[r2SCAN+rVV10] Si3N4(0001) (β phase) covered by NH2 at 6.0 per nm² and NH at 6.0 per nm², etch step (*N)SiF3 + HF(g) → *NH + SiF4(g) (HF breaking the last Si-N back bond; once the site has reacted with 2 HF; the site also has a dative bond), 1.50 nm² surface cell (remark: other bonds change too; the reference surface relaxed to a lower form): length of the new N-H bond in the product = 1.01 Å